DFT results

InGaZnO$_4$ (amorphous, quench rate = 3 K/ps), O atom (bonded to 3 In and 1 Zn; 2.67 Å from the defect) at interstitial H (charge -1; as H on metal; nearest metals In at 1.8 Å, Zn at 1.9 Å, Zn at 2.1 Å, Zn at 2.3 Å and In at 3.2 Å) by HSE06 on r²SCAN geometries (remark: such values missed their lab check; a learned potential made the glass; usually not the lowest form at this charge; includes a lasting rearrangement of the glass) => quadrupole coupling C_Q of ¹⁷O 2.27 MHz